## orthorhombic CuNiO₂ (space group Pmmm), +0.5% uniaxial strain along [010]
hybrid DFT (HSE06) results
N(E) within ~0.4 eV of EF: 0.198 states/eV per atom

## trigonal Mg₄Zn₄Se₇Te (space group P3m1)
PET-OMat-S (machine-learned potential) results
remark: without LO-TO splitting
highest Γ-point phonon frequency: 327 cm^-1

## tetragonal Zr₃RuZn₂ (space group I4/mmm), I4/mmm order with 67% unlike pairs
DFT-PBEsol results
formation enthalpy: -0.35 eV per atom

## monoclinic Ga₂AlPSe₃ (space group Cm)
DFT (r2SCAN) results
cell volume per atom: 23.5 Å^3/atom